Computed values

## rhombohedral barium lutetium tungsten oxide Ba6Lu2W3O18 (R-3m)
r²SCAN results
field gradient Vzz (Lu): 3.10 ×10²¹ V/m²
field gradient's asymmetry (Lu): 0.00
quadrupole coupling size (Lu): 261 MHz
highest NQR line (Lu): 56.0 MHz

## La2PdAgAs2O2 (P-4m2)
r²SCAN results
field gradient Vzz (La): 10.9 ×10²¹ V/m²
field gradient's asymmetry (La): 0.00
quadrupole coupling size (La): 54.4 MHz
highest NQR line (La): 11.7 MHz
field gradient Vzz (Ag): 3.16 ×10²¹ V/m²
field gradient's asymmetry (Ag): 0.00

## rhombohedral Sc-Co-Ga compound Sc2Co3Ga (R-3m)
r²SCAN results
volume: 14.6 Å³/atom

## Li2PbMnF6 (R3)
HSE06 results
calculated least direct gap: 5.37 eV
calculated band gap with spin-orbit coupling: 4.97 eV

## orthorhombic Mn-Cu-Ga compound MnCu4Ga (Cmmm)
r²SCAN results
electrons per atom (filled shells, Ga 4p): 3.0
band centre from the Fermi level (filled shells, Ga 4p): -3.92 eV

## rhombohedral cesium zinc rhodium fluoride Cs2Zn3RhF12 (R-3m)
r²SCAN results
electrons per atom (filled shells, Cs 5p): 6.0
band centre from the Fermi level (filled shells, Cs 5p): -6.30 eV
electrons per atom (filled shells, Zn 3d): 9.9
band centre from the Fermi level (filled shells, Zn 3d): -3.64 eV
electrons per atom (filled shells, Rh 4d): 6.7
band centre from the Fermi level (filled shells, Rh 4d): -3.39 eV

## rhombohedral Mg3O6Te (R-3)
r²SCAN results
elastic constant (C15): 25.8 GPa

## trigonal Y-Au-Zn-Ga compound YAu2ZnGa2 (P-3m1)
r²SCAN results
states at the Fermi level per eV per atom of its element (Y 4d): 0.99
states at the Fermi level per eV per atom of its element (Au 5d): 0.11
states at the Fermi level per eV per atom of its element (Zn 3d): 0.010
states at the Fermi level per eV per atom of its element (Ga 4s): 0.027
states at the Fermi level per eV per atom of its element (Ga 4p): 0.48

## WCr4Pt (F-43m)
r²SCAN results
unscreened plasma energy of free electrons: 3.66 eV
lowest plasmon: 12.60 eV
sunlight absorbed by an opaque piece: 35 %
daylight through a 10 nm film: 11 %
mean interband ε2 from 800 to 2500 nm: 61

## hexagonal Y-Pd-In-Al compound Y3PdIn2Al3 (P-62m)
r²SCAN results
states at the Fermi level: 0.28 per eV per atom

## monoclinic B2CaO6Sr2 (C2/m)
r²SCAN results
electron mass (at 3° from the normal to the ab plane): 0.45 m_e
electron mass (at 3° from a): 0.72 m_e
electron mass (along b): 0.80 m_e

## monoclinic rubidium sodium aluminum fluoride Rb2NaAl3F12 (P21/m)
r2SCAN + spin-orbit coupling results
valence spin splitting: 0.00 meV
valence spin splitting coefficient α: 0.00 eV Å
conduction spin splitting: 0.00 meV
conduction spin splitting coefficient α: 0.00 eV Å

## AgCrMo2O8 (P-3m1)
r2SCAN+U shifted to the HSE06 gap results
refractive index at long wavelengths: 2.07
electronic permittivity: 4.27
refractive index at 589 nm: 2.13
birefringence at long wavelengths: 0.001
birefringence at 589 nm: 0.014
Abbe number: 23

## VRh5Zn4 (P4/mmm)
r²SCAN results
volume: 13.3 Å³/atom

## triclinic C20H28N6O6S2 (P-1)
r2SCAN+rVV10 shifted to the HSE06 gap results
onset of direct absorption at 1 per μm: 3.82 eV
calculated onset above band gap: 0.01 eV
onset of direct absorption at 10 per μm: 4.23 eV
direct absorption at 589 nm: 0.00 per μm
efficiency of an ideal solar cell 0.5 μm thick by direct absorption: 0.2 %

## trigonal Sr-Ru-Ga compound Sr2RuGa6 (P-3m1)
r²SCAN results
bulk modulus: 58 GPa